{"compound": "Cs2RuIr7Te16", "space_group": "Pm", "method": "r2SCAN+rVV10", "bulk modulus B0 [GPa]": 77}
{"compound": "CoNi2Si6", "space_group": "P-3m1", "system": "(0001) surface", "method": "the study of adsorption in HSE06 (starting from r2SCAN's structures)", "adsorption energy E_ads of H at the HSE06 level [eV]": 0.11, "adsorption energy E_ads of S at the HSE06 level [eV]": -0.57, "E_ads(H) − E_ads(S) (HSE06) [eV]": 0.67}
{"compound": "W2MoZn3Al6", "space_group": "#11", "method": "r2SCAN+rVV10", "magnetic moment [Bohr magnetons per atom]": 0.00}
{"compound": "Nb4AlC3 MAX phase", "method": "hybrid DFT (HSE06)", "calculated Eg [eV]": 0.00, "observed": "band gap = 0 eV (Ti4AlN3 type, metallic, no gap)"}